SiO₂/4H-SiC(112̄0) interface, C atom (bonded to 4 Si at 1.86 to 1.88 Å; 3.1 Å from the defect's centre; 5.3 Å into the 4H-SiC from the interface) at a C vacancy (charge 0; 3.8 Å into the 4H-SiC from the interface) in a stack
functional: HSE06 ΔSCF
remark: atoms' shifts narrowly missed their lab check; one small model of the interface
core-level C 1s binding-energy shift (relative to the mean line inside the 4H-SiC without the defect): -0.13 eV

zincblende AlAs (F4̄3m, no. 216), nickel interstitial defect, charge-neutral
functional: r2SCAN + T-matrix and Boltzmann transport
remark: this method missed its lab check
lattice thermal conductivity at 300 K (1e17 defects/cm³): 100 W/(m K)
lattice thermal conductivity at 300 K (1e18 defects/cm³): 96.9 W/(m K)
lattice thermal conductivity at 300 K (1e19 defects/cm³): 76.9 W/(m K)
lattice thermal conductivity at 300 K (1e20 defects/cm³): 36.9 W/(m K)
lattice thermal conductivity at 300 K (1e21 defects/cm³): 14.4 W/(m K)

amorphous Si3N4 with 4.3 NH2 and 4.3 NH per nm², reaction N-H* + Hf(OtBu)4 → N-Hf(OtBu)3* + tBuOH (Hf(OtBu)4 = tetrakis(tert-butoxo)hafnium) at a full inhibitor layer of acetylacetone (enol) (bound by Hacac + NH2* → C5H7O2* + NH3; 3.4 per nm²), less one molecule per cell,, 1.16 nm² cell
functional: HSE06-D3(BJ)//r2SCAN+rVV10
remark: not checked against measurements; its edge-sharing tetrahedra may be unusually reactive; one patch of a glass that a learned potential made; the slab has a lower form
reaction energy (from the separated reactants to the adsorbed products): 2.86 eV
reaction energy (from the separated reactants to the separated products): 1.54 eV

interstitial H in amorphous InGaZnO4 (cooled at 3 K/ps), 168-atom sample no. 6
functional: DFT-r2SCAN
remark: a learned potential made the glass; not checked against measurements; the RPA puts such levels lower in energy; the trap may ionise in a larger cell
transition level below conduction band (+1/-1, between each charge's most stable site): -0.90 eV

elementary step SiF₂I₂* + * → SiFI₂* + F* on CoSi₂(111) with Si termination
functional: harmonic transition-state theory on RPBE//rev-vdW-DF2
remark: the path may rise further; only an estimate, as no saddle converged
log10 of the backward rate constant in s⁻¹ (300 °C, per site at unit coverages): -1.7
log10 of the reaction probability per collision from the gas (300 °C): -18.2

the aqueous cleavage of the Si-N bond of Si(NH2)3-NH2 (a cluster model of silicon nitride) by H3PO4 with H3O⁺, 3 further explicit waters, etchant at 1 mol/L, its parts already together, associative path
functional: PBE0-D3(BJ)/SMD//B3LYP-D4
remark: this method missed its lab check; probably overstates the barrier, as another protonated group would leave first; ωB97M-V's Si-N barriers are far below those from measured etch rates
Gibbs energy barrier at 25 °C (largest rise from the reactants or any minimum reached first, even off the path): 87.6 kJ/mol
log10 of the Eyring rate per bond in s⁻¹ (25 °C, 1 mol/L of preassociated etchant): -2.6

the reaction C2H2* → CHC* + H* on Si-terminated tetragonal MoSi2(112)
functional: r2SCAN+rVV10//rev-vdW-DF2
remark: not checked against measurements
reaction energy (each species adsorbed separately): -0.24 eV

aqueous-phase reaction between H₂O₂ and GeHF₂(GeH₃) forming H₂O and GeF₂(OH)(GeH₃), undissociated solutes at 1 mol L⁻¹ in pure water, no explicit solvent molecules
functional: DLPNO-CCSD(T)/CBS//B3LYP-D4 plus ωB97M-V/SMD solvation
remark: checked against only a few measurements
Gibbs energy of reaction at 25 °C: -397.1 kJ/mol

fluorine substituting for oxygen in amorphous indium gallium zinc oxide (In:Ga:Zn = 4:2:3), in place of an O atom that had three In nearest neighbors at 2.07, 2.10 and 2.17 Å
functional: HISS
remark: a learned potential made the glass; not checked against measurements; one site in one model
reaction energy of filling the O vacancy (negative if favourable) (from ½F2, charge 0 when empty and +1 when filled, Fermi level at the conduction band minimum): -4.36 eV
reaction energy of filling the O vacancy (negative if favourable) (from ½F2, charge +2 when empty and +1 when filled, Fermi level at the conduction band minimum): -4.75 eV

the gas-phase ligand exchange NiCl2 + BH3 → NiHCl + BH2Cl
functional: ωB97X-D3(BJ)
Ni-H distance (new bond in the first product): 1.52 Å
Ni-H Mayer bond order (new bond in the first product): 0.96
Hirshfeld charge on the Ni in the first product: 0.42 e

orthorhombic Al₂Ti (Cmmm, no. 65), aluminum monovacancy, with lattice parameters ordered a < b
functional: RPBE + transition-state theory with r2SCAN vibrations
remark: the same calculation in r2SCAN missed its lab check on diffusion in compounds
log10 of the defect's own diffusion coefficient in cm²/s at 300 °C (along c): -10.5

alpha-Ge, substitutional copper, total magnetic moment 1 μB for q = 0 and 2 μB for q = -1
functional: DD-r2SCAN
remark: the spin is unsure; depends on the cell's size; such barriers missed their lab check, and real ones can be far lower
Marcus capture barrier (hole capture at charge -1): 0.17 eV

β-Ga₂O₃ (C2/m, no. 12), substitutional nitrogen on the oxygen site, lowest-energy structure taken separately for each charge
functional: DFT-HSE06
remark: the supercell may bias an open shell's anisotropy; not checked against measurements
slope of the formation energy with tensile biaxial strain in the (001) plane (charge 0): -66 meV/%
slope of the formation energy with tensile strain under uniaxial stress along [100] (charge 0): -18 meV/%

hexagonal Nb₇Ru₆B₈ (P6/m, no. 175), geometry optimized at the r²SCAN level
functional: r2SCAN + spin-orbit coupling + Boltzmann transport with a constant relaxation time
remark: the same calculation in r2SCAN missed its lab check on Hall coefficients for a constant mean free path; a component's sign depends on the scattering that is assumed; so anisotropic that a polycrystal's value can lie far from the mean
ordinary weak-field Hall coefficient at 295 K (negative if electron-like) (field along a): -1.91 ×10⁻¹⁰ m³/C
ordinary weak-field Hall coefficient at 295 K (negative if electron-like) (field along c): -47.1 ×10⁻¹⁰ m³/C
ordinary weak-field Hall coefficient at 295 K (negative if electron-like) (averaged over directions): -17.0 ×10⁻¹⁰ m³/C

O-site N in amorphous In-Ga mixed oxide ([In]:[Ga] = 1:2), O site, first coordination shell in the undefected structure: 2 Ga (1.94, 1.97 Å) + 1 In (2.19 Å)
functional: DFT-HSE06
remark: a learned potential made the glass; not checked against measurements, and a related check on crystals missed; one site in one model
reaction energy of filling the O vacancy (negative if favourable) (from ½N2, charge 0 when empty and -1 when filled, Fermi level at the conduction band minimum): 0.22 eV
reaction energy of filling the O vacancy (negative if favourable) (from ½N2, charge +2 when empty and -1 when filled, Fermi level at the conduction band minimum): 0.95 eV

amorphous oxide with a metal composition of In:Ga:Zn = 1:2:1, In atom (neighbours O at 2.10, 2.12, 2.15, 2.17, 2.20 and 2.37 Å; nearest metal Zn at 2.89 Å; 5.36 Å from the defect) at an O vacancy holding one H (charge 0; as H on metal; the missing O was bonded to 2 In and 1 Ga; nearest metals Zn at 1.7 Å, Ga at 1.9 Å, In at 2.4 Å, In at 2.5 Å and In at 3.8 Å)
functional: DFT-r2SCAN
remark: not checked against measurements; a learned potential made the glass; it may ionize in a larger cell; this method's Ga and In couplings were 30 to 70% too small in two measured radicals; the isotropic part lacks core polarization; this form is never the stable one in HSE06
isotropic ¹¹⁵In hyperfine coupling: 198 MHz
principal ¹¹⁵In hyperfine value (smallest in size): 193 MHz
principal ¹¹⁵In hyperfine value (middle in size): 194 MHz
principal ¹¹⁵In hyperfine value (largest in size): 206 MHz

amorphous Al₂O₃ with 7.2 OH/nm², reaction O-[C3H9Si]* + AlMe2(OiPr) → O-AlMe(OiPr)* + [C3H9Si]Me (AlMe2(OiPr) = isopropoxodimethylaluminium) at a full inhibitor layer of (dimethylamino)trimethylsilane (bound by SiMe3(NMe2) + H* → SiC3H9* + C2H7N; 2.7 per nm²), less one molecule per cell,, surface cell area 1.11 nm²
functional: r2SCAN+rVV10
remark: not checked against measurements; a higher saddle may lie on the way; one patch of a glass that a learned potential made; the slab has a lower form
transition-state energy (relative to the separated reactants): -0.41 eV
activation barrier (from the adsorbed state): 1.99 eV

two-atom system of uncharged Zn and Zr in free space, lowest potential curve found, separated-atom asymptote set to zero
functional: scalar-relativistic Hartree-Fock
remark: not checked against measurements
interaction energy (0.7 Å apart): 572.3 eV
interaction energy (0.8 Å apart): 332.2 eV
interaction energy (0.9 Å apart): 204.2 eV
interaction energy (1 Å apart): 130.8 eV
interaction energy (1.1 Å apart): 86.02 eV
interaction energy (1.2 Å apart): 57.58 eV

4H-SiC (P63mc), La on C's site, 4H polytype, hexagonal (h) C site, charge -1, La relaxed off the site, no free-carrier scattering, 1e20 defects/cm³, averaged over directions
functional: r2SCAN + T-matrix and Boltzmann transport
remark: this method missed its lab check on dopants that give free carriers; the defect's scattering is probably a little low
lattice thermal conductivity at 300 K (with only the defect's force-constant change): 192 W/(m K)

gas-phase dissociation AlMe(NEtMe)⁻ → AlMe + NEtMe⁻
functional: ωB97M-V//ωB97X-D3(BJ)
remark: not checked against measurements
dissociation energy at 0 K: 2.70 eV

chromium on the nitrogen site in freestanding monolayer h-BN
functional: dielectric-dependent range-separated hybrid r2SCAN
remark: the conduction band edge is a weakly bound state; such values missed their lab check
transition level below conduction band (+2/+1): 7.21 eV
transition level below conduction band (+1/0): 4.75 eV
transition level below conduction band (0/-1): 1.75 eV

gaseous SnF3I⁻, doublet, anion of: trifluoroiodotin
functional: ωB97X-D3(BJ)
highest Hirshfeld spin population on one F atom: 0.11
Hirshfeld spin population on the I atom: 0.38

aqueous Ga(OH)₂(H₂O)-PH₂ + HF reaction (Ga–P cleavage, GaP cluster model), 3 additional explicit H₂O, etchant at 1 mol L⁻¹, path starting with binding of the new group at the metal center
functional: ωB97M-V/SMD//B3LYP-D4
remark: this method missed its lab check; includes the metal's uptake of water; the metal may hold too few waters
electronic energy of the product complex relative to the separated reactants: -74.6 kJ/mol

Si nitride Si-N scission by HCl (SiF₃-NHSiH₃ cluster, aqueous phase), microsolvated by 3 additional H2O, c(preassociated etchant) = 1 mol/L, associative path
functional: DLPNO-CCSD(T)/CBS//B3LYP-D4 plus ωB97M-V/SMD solvation
remark: this method missed its lab check
Gibbs energy of the reactant complex relative to the separated reactants (25 °C): 25.6 kJ/mol
Gibbs energy of the first transition state relative to the separated reactants (Si-O forms, 25 °C): 39.8 kJ/mol
Gibbs energy of the first intermediate relative to the separated reactants (adduct, 25 °C): 35.1 kJ/mol
Gibbs energy of the second transition state relative to the separated reactants (2 H transfers, 25 °C): 47.1 kJ/mol
Gibbs energy of the second intermediate relative to the separated reactants (adduct, 25 °C): -9.8 kJ/mol
Gibbs energy of the third transition state relative to the separated reactants (Si-Cl forms and Si-N breaks, 25 °C): 43.7 kJ/mol

gaseous ZrF3(OH), name: trifluoro(hydroxo)zirconium
functional: ωB97X-D3(BJ)
Hirshfeld charge on the Zr atom: 1.01 e
Hirshfeld charge on each F atom: -0.28 e
Hirshfeld charge on the hydroxo ligand: -0.18 e

elementary step BHF* + * → BH* + F* on Mo(111)
functional: RPBE//rev-vdW-DF2
activation barrier from the adsorbed reactant: 0.33 eV

TiN(111) + 1 ML O (next-layer N sites) + 1/3 ML H (on O), reaction O-H* + HfCp2Cl2 → O-Hf(C5H5)Cl2* + CpH (HfCp2Cl2 = dichlorobis(cyclopentadienyl)hafnium), surface cell area 0.93 nm²
functional: r2SCAN+rVV10
remark: this method missed its lab check on barriers; a structure isn't fully relaxed; the path was followed in a higher electronic state
activation barrier (from the adsorbed state): 1.80 eV
transition-state energy (relative to the separated reactants): 0.72 eV

vapor-phase elimination of atomic Br from PFBr₂ to give PFBr
functional: B2GP-PLYP-D3(BJ)//ωB97X-D3(BJ)
remark: not checked against measurements
bond dissociation energy at 0 K: 2.70 eV

cubic CoAl (Pm3̄m, no. 221), γ-line for a rigid shift of 1/2[11̄1] on the (110) plane, 3% out-of-plane compression, with work against the resulting constant stress counted in the energy
functional: RPBE on r2SCAN geometries
remark: not checked against measurements
unstable stacking fault energy (also relaxed sideways): 1404 mJ/m²

SiGe (space group F-43m) doped with 7.3×10²⁰ cm⁻³ Sn occupying 3.12% of the Ge sublattice, ordered alloy supercell, periodic charge-neutral doping, pristine r2SCAN lattice constants, SOC not included
functional: LAK on r2SCAN geometries
remark: not checked against measurements
energy of the conduction valley at L relative to the band edge (undoped host): 0.451 eV
change on doping in the energy of the conduction valley at L relative to the band edge: 0.020 eV

two-atom system of uncharged Mn and Ba in free space, lowest potential curve found, separated-atom asymptote set to zero
functional: scalar-relativistic LDA
remark: not checked against measurements
interaction energy (2.2 Å apart): -0.919 eV
interaction energy (2.4 Å apart): -1.006 eV
interaction energy (2.6 Å apart): -0.948 eV

amorphous SiO2 with 4.1 OH per nm², tricarbonyl(trimethylenemethane)ruthenium adsorbed on a full inhibitor layer of CF3COOH (bound by CF3COOH + OH* → C2O2F3* + H2O; 3.4 per nm²), 1.45 nm² cell
functional: r2SCAN+rVV10
remark: not checked against measurements; one patch of a glass that a learned potential made; the slab has a lower form
molecular adsorption energy (negative if bound): -0.64 eV